Computed values

Within PET-MAD-S 1.6+D3(BJ) (machine-learned potential), monoclinic Ga4In2Te5Se [Cm, #8] (-1.5% (010) biaxial strain) is found to have a volume of 30.3 Å³ per atom.
Within DFT (r2SCAN), monoclinic Cs3PSeS2 [Cc, #9] is found to have a formation energy of -1.10 eV per atom.
rhombohedral NaSr2O2I [R-3m, #166] (in the Sr2AgO2I lattice) was studied in HSEsol, where its theoretical band gap equals 2.61 eV.
LuInC3N6 [R3] was studied in hybrid DFT (HSE06), where its volume equals 14.8 Å³ per atom.
AgNa2AsS4 [Pmn21] was studied in MACE-MPA-0 (machine-learned potential), where its formation energy equals -0.52 eV per atom.
orthorhombic SNF3 [Pnma, #62] was studied in DFT (r2SCAN), where its mean electron effective mass equals 0.81 electron masses.
As measured, Sc2O3 (Ia-3) has a formation enthalpy of -1918.8 kJ/mol (298 K). Within SevenNet-0 (machine-learned potential), Gd2S3-type Sc2O3 [Pnma, #62] is found to have a formation energy of -3.44 eV per atom.
Within hybrid DFT (HSE06), hexagonal AlIrLu [P-62m, #189] (remark: without LO-TO splitting) is found to have a highest zone-center phonon frequency of 329 cm⁻¹.
Within hybrid DFT (HSE06), triclinic RbCsSb2O5 [P1, #1] (in the CsRbBi2O5 lattice) is found to have a theoretical smallest direct gap of 4.287 eV.
CuF2 [Cmce] (on the lattice of AuF2) was studied in r²SCAN+D3(BJ)+SOC, where its net magnetic moment equals 0.33 μB per atom.
Within DFT (PBEsol), trigonal AuPdV2S4 [P-3m1, #164] is found to have a volume of 15.8 Å³ per atom.
tetragonal Pd6MnNb [P4/mmm, #123] was studied in OFR2, where its net magnetic moment equals 0.57 μB per atom.
orthorhombic Cr2Nb2RuN5 [Imm2, #44] was studied in hybrid DFT (HSE06) (remark: doubtful: it includes the strain energy of another functional's geometry), where its formation energy equals -0.60 eV per atom.
Experimentally, ZnSe0.5Te0.5 (alloy, F-43m) has a band gap of 2.12 eV. Zn2TeSe [P-4m2] was studied in hybrid DFT (HSE06), where its theoretical band gap equals 1.98 eV.
Within PBEsol+U, cubic Laves phase Rh2Eu (-1.2% (001) biaxial strain) is found to have a net magnetic moment of 2.20 μB per atom.
tetragonal In3Rh [P42/mnm, #136] (+1.5% (110) biaxial strain) was studied in DFT (r2SCAN), where its volume equals 22.7 Å³ per atom.
hexagonal BiPbRb [P63mc, #186] (+3% (11-20) biaxial strain) was studied in GW (G0W0@HSE06), where its theoretical band gap equals 0.45 eV.
Within vdW-DF3-opt1, orthorhombic Co2NiSi2 [Pmma, #51] is found to have a density of states within about 0.2 eV of the Fermi level of 0.603 states/eV per atom.
tetragonal Ga2Co5Mn [I4/mmm, #139] was studied in DFT-LDA, where its density of states within about 0.2 eV of the Fermi level equals 0.952 states/eV per atom, its spin polarisation near the Fermi level equals -42.41 % and its largest spin moment on one atom equals 2.603 μB.
tetragonal Al6IrLa [P4/mmm, #123] was studied in DFT (r2SCAN), where its volume equals 19.4 Å³ per atom.
Within DFT-LDA, monoclinic C7H5P [Pc, #7] (remark: doubtful) is found to have a hole mass (harmonic mean over directions) of 3.276 m_e.
Within PET-OMat-S (machine-learned potential), monoclinic Cu3Pt2Co2 [C2/m, #12] is found to have a volume of 12.9 Å³ per atom.
Within DFT-LDA, orthorhombic Ru5IrTaTi [Pmm2, #25] (remark: doubtful: it includes the strain energy of another functional's geometry) is found to have a formation energy of -0.27 eV per atom.
Within hybrid DFT (HSE06), Mg2CdZnS4 [P3m1] (+2.4% biaxial strain in the (0001) plane, other dimensions held) is found to have a mean distance to the nearest neighbour of 2.459 Å, a shortest distance from Zn to its first shell of neighbours of 2.372 Å and a longest distance from Zn to its first shell of neighbours of 2.470 Å.
Ac2HfN2Te2 [I4/mmm] was studied in DFT (r2SCAN), where its formation energy equals -1.84 eV per atom.
cubic Pb3SiO [Pm-3m, #221] was studied in PBEsol+SOC, where its theoretical band gap equals 0.00 eV.
orthorhombic Co6Hf3B3Si2Ge [Fmm2, #42] (-0.75% (001) biaxial strain) was studied in r²SCAN+rVV10+SOC, where its theoretical band gap equals 0.00 eV.
tetragonal MgCuAgSiSe4 [I-4, #82] was studied in hybrid DFT (HSE06), where its theoretical band gap equals 1.88 eV.
Within N12, rock-salt GaN (-0.75% (110) biaxial strain) is found to have an energy relative to the unstrained cell of 1.153 meV/atom and a mean in-plane stress, positive in tension of -3.729 GPa.
tetragonal Cu4Cl2IBr [I-4, #82] was studied in AM05 (remark: doubtful: it includes the strain energy of another functional's geometry), where its formation energy equals -0.24 eV per atom.
Within SCAN, MnIr4CuGa2 [P4/mmm] (remark: not the ground state) is found to have a density of states within about 0.2 eV of the Fermi level of 0.650 states/eV per atom, a spin polarisation near the Fermi level of 45.90 % and a largest spin moment on one atom of 3.530 μB.
tetragonal Cu2NaKC4 [P4/mmm, #123] was studied in SevenNet-0 (machine-learned potential), where its bulk modulus equals 39 GPa.